DFT results

Calculations on Mg3Rh4As (P4/mmm, no. 123) with r2SCAN yield a ΔH_f of -0.57 eV/atom. With a learned potential, on a structure that the potential relaxed and DFT didn't, we obtain for CaNbCu (P4/nmm, no. 129) a volume of the MLFF-optimized structure without DFT optimization of 20.76 Å³/atom, an energy of formation ΔE_f from a machine-learned interatomic potential at the geometry optimized with that potential rather than DFT of 0.065 eV/atom and a ΔE_MLIP vs. competing phases (MLIP-relaxed, not DFT-relaxed) of 127 meV atom⁻¹. Calculations on Ti3N2H (Immm, no. 71) with r2SCAN yield a ΔH_f of -1.49 eV/atom. With HSE06, we obtain for LiCu2VO4 (P-42m, no. 111) a calculated minimum direct band gap of 2.36 eV. With r2SCAN+rVV10, we obtain for Ba2NbO2F4 (I4/mmm) (remark: the magnetic order is undecided) a maximum magnetic moment on an individual atom of 0.48 Bohr magnetons, a J_s of 0.08 T, a magnitude of the spin polarization at the Fermi level of 72 % and a ferromagnetic stabilization energy relative to the lowest competing magnetic order of 0.0 meV per magnetic atom. Calculations on TiTcRuSb (F-43m, no. 216) with r2SCAN+rVV10 yield a V/N of 16.1 Å³/atom. Calculations on CaTl2Pb (P4/mmm, no. 123) with r2SCAN yield a ρ_calc of 9.50 g cm⁻³, an energy relative to competing phases of 6 meV atom⁻¹, an E_coh per atom of 2.59 eV/atom and a total density of states (TDOS) at E_F of 0.56 per eV per atom. Calculations on La4Ac2TlIn (P4/mmm, no. 123) with r2SCAN+rVV10 (remark: the magnetic order is undecided) yield a magnetic moment per atom of 0.23 μB per atom. Calculations on LiRhH (P4/mmm, no. 123) with r2SCAN yield a ρ_calc of 6.68 g cm⁻³, an energy relative to competing phases of 140 meV atom⁻¹, an E_coh per atom of 3.34 eV/atom and a total density of states (TDOS) at E_F of 0.44 per eV per atom. With r2SCAN, we obtain for Nb2Al (P-3m1, no. 164) a ħω_p (minimum over directions) of 4.49 eV, a largest plasma energy ħω_p along any direction of 5.48 eV, an rms Fermi velocity of 4.96 10⁵ m/s, a resistivity × mean free path (ρλ) of 11.5 10⁻¹⁶ Ω m², a ρ × λ (best axis) of 9.1 10⁻¹⁶ Ω m² and a resistivity times electron mean free path along the axis where the product is largest of 13.1 10⁻¹⁶ Ω m². Calculations on ordered Ba0.5Sr0.5 (Pm-3m, no. 221) with r2SCAN yield a ρ_calc of 3.08 g cm⁻³, an E_coh per atom of 1.90 eV/atom and a total density of states (TDOS) at E_F of 1.33 per eV per atom. Calculations on KCuP (P63/mmc, no. 194) with r2SCAN yield a calculated bandgap energy of 0.00 eV. With PBE, we obtain for TaNi2 (I4/mmm, no. 139) (wavelength: 633, thickness: 10) an a* of -1, a CIE 1976 colour parameter b* of -6, a CIE 1976 a,b chroma of 6, a solar absorptivity of a planar surface of 46 %, a light transmittance τ_v for a 10-nm-thick layer of 12 % and an energy width of the hyperbolic regime of 0.00 eV. With r2SCAN, we obtain for lead(II) sulfate (PbSO4) (Cmcm, no. 63) a ρ_calc of 5.52 g cm⁻³ and an E_coh per atom of 4.43 eV/atom. Experiment gives PbSO4 (Pnma) a cohesive energy of 2390.4 kJ/mol, or 4.1291 eV per atom (298 K). Experiment gives PbSO4 (anglesite, Pnma) a density of 6.2 g/cm³. With r2SCAN+rVV10, we obtain for Cs2PtTe2 (Immm) a ρ_calc of 6.35 g cm⁻³, an energy relative to competing phases of -49 meV atom⁻¹ and an E_coh per atom of 3.52 eV/atom. Calculations on K2PtTe2 (Immm, no. 71) with r2SCAN yield an ion-clamped dielectric constant of 6.46. Calculations on magnesium acetylide (MgC2) (P42/mnm, no. 136) with r2SCAN yield a magnetic moment per atom of 0.00 μB per atom. Calculations on Zn3SiO5 (R3m, no. 160) with HSE06 yield a calculated minimum direct band gap of 4.52 eV and a ρ_calc of 3.84 g cm⁻³. Calculations on BaSn2S5 (Fd-3m) with r2SCAN+rVV10 with independent particles and HSE06's gap, at 589 nm yield a birefringence at 589 nm (if below the direct band gap) of 0.000. With HSE06+D3, we obtain for Li2CaO2 (P-3m1, no. 164) a magnetic moment per atom of 0.00 μB per atom. With r2SCAN+D4, we obtain for bismuth chloride (BiCl3) (P-3, no. 147) a magnetic moment per atom of 0.00 μB per atom. With r2SCAN, we obtain for Ba(OH)F (Pmn21, no. 31) a magnetic moment per atom of 0.00 μB per atom. Calculations on SrCaSn (Pnma, no. 62) (temperature: 300, doping: 18) with r2SCAN yield a Fermi surface complexity factor at an electron concentration of 10¹⁸ cm⁻³ and 300 K of 1.7, a peak σS² along the most favorable axis relative to σS² along the least favorable axis at equal n-type doping (300 K) of 2.3, a Fermi surface complexity factor at a hole concentration of 10¹⁸ cm⁻³ and 300 K of 1.8 and a best-to-worst-axis S²σ ratio at 300 K, at the hole concentration that maximizes the best-axis S²σ of 9.6. With r2SCAN, we obtain for NaHfSe2 (P-3m1, no. 164) (wavelength: 633, thickness: 10) a minimum plasma frequency over polarization directions of 2.02 eV, a spectral width of the transparent region above the lowest plasmon frequency of 0.46 eV, a 633 nm reflectivity of 10 %, a −ε_1/ε_2 at 633 nm of 0.00, a L* colour parameter of 51 and an a* of -12. With time-dependent LDA, we obtain for Li2BaSiSe4 (I-42m) a main EELS peak energy (TDDFT) of 17.7 eV. With r2SCAN+D4, we obtain for rhombohedral antimony triiodide (R-3, no. 148) a ρ_calc of 4.94 g cm⁻³ and an energy relative to competing phases of -119 meV atom⁻¹. Experiment gives it a density of 4.85 g/cm³ (299 K). With r2SCAN+rVV10, we obtain for TlZrTe3 (Pmmn, no. 59) a magnetic moment per atom of 0.00 μB per atom. With r2SCAN, we obtain for Nd2TiO2N2 (Cmce, no. 64) a V/N of 13.6 Å³/atom. Calculations on SrH2 (P4/nmm) (temperature: 300, doping: 20) with r2SCAN yield an electron m*_cond at n = 10²⁰ cm⁻³ and 300 K of 0.52 mₑ, a Fermi surface complexity factor at 300 K for an electron concentration of 10²⁰ cm⁻³ of 3.8, a best-axis power factor S²σ at optimal electron doping at 300 K for a relaxation time of 10 fs of 12.2 μW/(cm K²), an inertial (conductivity) effective mass at 300 K with 10²⁰ holes/cm³ of 1.39 mₑ, a p-type Fermi surface complexity factor N_v*K* at 10²⁰ cm⁻³ and 300 K of 1.1 and a peak thermoelectric power factor (PF) for holes along the most favourable axis at 300 K with a constant relaxation time of 10 fs of 10.8 μW/(cm K²). With r2SCAN+rVV10, we obtain for SrCaAl4As4 (P-3m1) a calculated bandgap energy of 0.40 eV. With r2SCAN, we obtain for CaMg2GaN3 (Imm2, no. 44) an ion-clamped dielectric constant of 5.17, a minimum optical phonon frequency at q = 0 of 159 1/cm, a highest zone-centre vibrational frequency including the LO shift of 734 1/cm and an average frequency ω_avg of the polar lattice vibrations of 278 1/cm. Calculations on BaZnSb2 (P21/m) with r2SCAN+rVV10 yield a magnetic moment per atom of 0.00 μB per atom.